First-principles data

## Si<sub>2</sub>H<sub>6</sub>(a) → SiH<sub>3</sub>SiH<sub>2</sub>(a) + H(a) on Si-terminated Mo<sub>3</sub>Si(110) predosed to a coverage of 7.4 Br atoms/nm², cell cross-section 1.35 nm^2
rev-vdW-DF2 results
remark: the layer rearranges into a higher form than its reference, and a lower one may exist
stretched Si-H bond length in the TS geometry (bond breaking): 2.28 Å
magnitude of the imaginary frequency at the transition state in the rigid-slab approximation: 524 cm^-1
net adsorbate charge at the transition state from Bader analysis: -0.31 e
ZPE difference between transition state and initial state: -0.05 eV